Computed values

When CH3OH* → CH3* + OH* on PF3/Mo(110) (PF3 precoverage = 3.6 nm⁻²) (A = 1.12 nm²) is calculated with RPBE//rev-vdW-DF2, the intrinsic activation energy of the surface step, from the adsorbed reactant is 1.19 eV, the activation barrier for the back reaction starting from separately adsorbed products is 3.02 eV and the difference in gas-referenced transition-state energy between the covered and clean surfaces (covered − clean) is -0.22 eV.
We ran DFT (r2SCAN) on In2O3 (Ia-3) with Cl on 1.04% of the O sites (4.8×10²⁰ cm⁻³) (periodic array of neutral dopants, at the undoped r2SCAN lattice, no spin-orbit coupling) (remark: the same calculation in HSE06 missed its lab check) and found that its EF − EV is 2.495 eV, its blue shift of the absorption edge is 0.857 eV, its optical effective mass of electrons m*_opt is 0.330 m0 and its Drude plasma frequency is 1.41 eV.
When an O atom (bonded to 2 Ga and 2 Zn; 2.50 Å from the defect) at an O vacancy holding two H (charge 0; as two H on metals; the missing O was bonded to 1 Ga and 3 Zn; nearest metals Zn at 1.7 Å, Zn at 2.0 Å, Ga at 2.3 Å, Zn at 2.9 Å and Ga at 3.2 Å) in In-Ga-Zn oxide (amorphous, 1:3:2 metal atomic ratio) is calculated with LAK on r2SCAN geometries (remark: such values missed their lab check; a learned potential made the glass), the ¹⁷O QCC (C_Q) is 2.77 MHz.
We ran hybrid DFT (HSE06) on Ga on Sn's site in rutile SnO2 [P42/mnm] (net spin 1 μB at charge 0 and 0 μB at charge -1) (remark: the carrier changes its orbital on the way; from an extrapolated curve; such barriers missed their lab check, and real ones can be far lower) and found that its Marcus-theory energy barrier to electron capture, initial charge 0 is 0.21 eV, its height of the crossing point above the initial-state minimum in the configuration coordinate diagram, hole capture at q = -1 is 0.04 eV and its Eb (Marcus), hole capture, q = -1 is 0.05 eV.